Computed values

Task: estimate the DFT (r2SCAN) result for an O vacancy holding one H in amorphous InGaZnO4 (charge 0, with H bonded to Ga at 1.64 Å, In at 2.07 Å, and 2.49 Å from the nearest O) (remark: a learned potential made the glass).
Answer: QTAIM charge of H -0.48 e

Q: What does transition-state theory on r2SCAN+rVV10 give for the reaction Ru(tmm)(CO)3 → Ru(tmm)(CO)2* + CO* (Ru(tmm)(CO)3 = tricarbonyl(trimethylenemethane)ruthenium) at a full inhibitor layer of bis(dimethylamino)dimethylsilane (bound by SiMe2(NMe2)2 → SiC6H17N2* + ½ H2; 1.2 per nm²), less one molecule per cell, on Pt (111), bare (surface cell area 1.67 nm², p = 10 Pa) (remark: not checked against measurements; the product can fall back, so it assumes a further step that takes 1 s; with estimated vibrations)?
A: The base-10 logarithm of the per-site net rate in s⁻¹ at 150 °C, assuming no competing reactions is 2.4, the base-10 logarithm of the per-site net rate in s⁻¹ at 250 °C, assuming no competing reactions is 2.2 and the base-10 logarithm of the per-site net rate in s⁻¹ at 350 °C, assuming no competing reactions is 2.1.

Q: What does HSE06 (partly with r2SCAN force constants) + T-matrix and Boltzmann transport give for La_Hf in baddeleyite-type hafnium dioxide (q = -1, defect density 1×10²⁰ cm⁻³, without phonon-carrier scattering, orientational average) (remark: the same calculation in r2SCAN missed its lab check on dopants that give free carriers; the defect's scattering is probably a little low; the host's anharmonic force constants fit less well than usual)?
A: The lattice contribution to thermal conductivity at 300 K including boundary scattering with Lb = 20 nm is 4.76 W m-1 K-1, the lattice contribution to thermal conductivity at 300 K including boundary scattering with Lb = 100 nm is 7.08 W m-1 K-1 and the lattice contribution to thermal conductivity at 300 K including boundary scattering with Lb = 1000 nm is 9.69 W m-1 K-1.

Task: estimate the PBE0-D3(BJ) on r2SCAN+rVV10 geometries result for one He atom in hydrogenated amorphous silicon carbonitride (SiCN:H) with 39% H (modelled as Si36N22C28H54) (at one cell's lowest site, centred 2.82 Å from the nearest atom of the undisturbed glass, closest contact He to H 2.82 Å) (remark: not checked against measurements; the glass is a bond-switching model).
Answer: E(host + dissolved gas) − E(host) − E(free gas) -0.04 eV

Q: What does ωB97M-V//PBE0-D3(BJ) give for the gas-phase reaction Zr(hmds)(OMe)3 → Zr(OMe)3 + hmds (hmds: bis(trimethylsilyl)amido) (remark: not checked against measurements)?
A: The DH_298 (bond dissociation enthalpy) is 450.2 kJ/mol, the ΔG (298 K, 1 bar) is 384 kJ/mol, the ΔG (500 K, 1 bar) is 336 kJ/mol and the ΔG (700 K, 1 bar) is 289 kJ/mol.

Q: What does r2SCAN+rVV10 give for the reaction S(g) → S(surface) on clean RuAl(110) surface after uptake of 1.0 S atoms/nm² (surface unit cell of 1.00 nm²) (remark: this method missed its lab check; r2SCAN+rVV10's magnetism here may be an artefact)?
A: The mean energy change of the reaction on going from zero to this coverage is -5.47 eV.

Q: What does vdW-DF2 give for B₂H₆ on the Ru(0001) surface covered by one monolayer of H occupying fcc threefold hollows (molecularly adsorbed at 0.99 per nm²) (remark: not checked against measurements)?
A: The Ead (negative values indicate attraction to the surface) is -0.22 eV.

Q: What does ωB97M-V//ωB97X-D3(BJ) give for the gas-phase reaction MoH2Cp2 + Si(O)(OSiH3)2 → MoH(OSiH(OSiH3)2)Cp2 (second reactant: a molecular model of a silanone, which is an Si=O; surface modeled: silica) (remark: not checked against measurements)?
A: The singlet TS enthalpy relative to isolated reactants (T = 298 K) is -31.0 kJ/mol.